{"compound": "α-quartz SiO2", "space_group": "P3221", "system": "S on O's site next to interstitial Na, charge 0, spin 1/2, about C1 symmetry", "method": "PBEsol on HSE06 geometries", "total spin population on the Na atoms [electrons]": 0.00, "total spin population on the O atoms [electrons]": 0.36, "total spin population on the S atoms [electrons]": 0.03, "total spin population on the Si atoms [electrons]": 0.60}